First-principles data

Compound & Space group & Functional & Mean distance from Si to its nearest neighbour [Å] \\
\hline
Ca3SeSiC2 & Cmmm & DFT-r2SCAN & 1.709 \\